Calculated properties

[HSE06 on r2SCAN+rVV10 geometries] polar orthorhombic (Pca21) Hf0.5Zr0.5O2 with Y on 6.25% of the cation sites and compensating vacancies on 1.56% of the O sites, (111) film at +1% biaxial strain, one quasi-random Hf15Zr15Y2O63 cell, uniform polarization reversal with oxygen crossing the cation planes, through Pbcm (remark: not checked against measurements): barrier height for polarization switching = 181.3 meV per formula unit
[rev-vdW-DF2] elementary step CHC* → C2* + H* at the N/Ti-terminated (100) surface of TiN (remark: this method missed its lab check): activation barrier relative to the adsorbed reactant = 2.08 eV
[PBEsol on rescaled r2SCAN geometries (VASP)] GaAs (No. 216), Al_Ga at the ISF on the (111) plane, charge 0, relative to its site in the bulk (remark: not checked against measurements): site energy ΔE in a hexagonal (h) stacking environment, 0.4 Å from the centre of the planar defect towards the cation-terminated face = -0.013 eV, relative energy of the site in a hexagonally stacked layer 2.9 Å from the fault centre towards the anion-terminated face = -0.005 eV
[harmonic transition-state theory on rev-vdW-DF2] elementary step CH3CHCHC(CH3)O* + * → CH3CCHC(CH3)O* + H* on Mo(110) (remark: this method missed its lab check on barriers): log10 of the rate constant of the forward reaction in s⁻¹ at 200 °C = 10.7, log10 of the rate constant of the forward reaction in s⁻¹ at 300 °C = 11.2, log10 of the rate constant of the forward reaction in s⁻¹ at 400 °C = 11.5, common logarithm of the rate constant of the back reaction in s⁻¹ per site, at 300 °C and unit coverages = 3.5, log10 of the reactive uptake coefficient per gas-surface collision at T = 300 °C = 0.0